Simulation summary

| crystal | symmetry | method | result |
|---|---|---|---|
| VFe2B4 | Immm | DFT (r2SCAN) | stiffness matrix element C44 192 GPa; stiffness matrix element C55 219 GPa; stiffness matrix element C66 215 GPa |
| C12H8Hg2I4N6 | P-1 | hybrid DFT (HSE06) | computed E_gap 1.98 eV |